YIrW3O12 (R-3) by DFT (r2SCAN) → volume per atom 19.7 A^3/atom
ZnAlSbSe (Pca2_1) by r2SCAN+rVV10 → volume per atom 25.6 A^3/atom
TiCr3Al2 (P-3m1) by DFT (r2SCAN) → volume per atom 14.7 A^3/atom
Re3Tc5OsGe (Pmn2_1) by DFT (r2SCAN) → volume per atom 14.3 A^3/atom
Th2MoOs3 (R-3m) by DFT (r2SCAN) → volume per atom 19.5 A^3/atom
CsFeO2 (Cc) by hybrid DFT (HSE06) → volume per atom 18.5 A^3/atom
Cs6CdBr6Cl2 (Fm-3m) by r2SCAN+rVV10 → volume per atom 45.8 A^3/atom
Ba6SrBr14 (R-3) by DFT (r2SCAN) → volume per atom 37.8 A^3/atom
TiSbCO5 (C2/m) by r2SCAN+U+rVV10 → volume per atom 13.0 A^3/atom
Ba2CuCoN2 (P2/c) by DFT (r2SCAN) → volume per atom 20.6 A^3/atom
In7Si2 (P2_1/m) by DFT (r2SCAN) → volume per atom 25.6 A^3/atom
PtInSi2 (P2_1/c) by DFT (r2SCAN) → volume per atom 18.8 A^3/atom